Computed values

3C-carborundum (F-43m), missing carbon atom complexed with boron substituting for carbon, 3C polytype, charge 0, spin 1/2, about Cs symmetry, nucleus: Si with 2 C at 1.86 to 1.87 Å and 1 B at 1.92 Å, 3.0 Å from the atom with the most spin by DD-PBE0 on HSE06 geometries (remark: the isotropic part lacks core polarization) -> isotropic ²⁹Si hyperfine coupling a -97.9 MHz, axial ²⁹Si hyperfine coupling b (A∥ = a + 2b) -12.6 MHz
diamond cubic elemental silicon (Fd-3m), substitutional selenium complexed with substitutional platinum, charge +1, spin 1/2, about C1 symmetry, nucleus: Si with 4 Si at 2.35 to 2.36 Å, 5.93 Å from the atom with the most spin by r2SCAN on HSE06 geometries (remark: sensitive to the k-mesh; the isotropic part lacks core polarization) -> isotropic ²⁹Si hyperfine coupling a -32.9 MHz, axial ²⁹Si hyperfine coupling b (A∥ = a + 2b) -4.72 MHz